Computed values

Experimentally, KCl (Fm-3m) has an electron affinity of 0.38 eV (single crystal, additively coloured crystal with K colloids, 300-450 C, assuming metal work function 2.2 eV, electronic conductivity temperature dependence). Within LDA, the (001) surface of muriate of potash (KCl) (slab thickness = 9.4 Å) is found to have an E_vac − E_CBM of 1.42 eV.